{"formula": "bare a-InGaZnO4 surface", "case": "F atom (bonded to W; one of 4 alike) of intact adsorbed WF6, adsorbed at a surface density of 0.86 × 10¹⁴ per cm²", "xc": "r²SCAN+rVV10", "remark": "one small patch, and a learned potential made the glass; partly dissociated, with a bond stretched by over 18%; a bond of the surface opens", "bond length F-W [Å]": 1.84, "height above the adsorbate-free surface's top heavy atom [Å]": 2.3}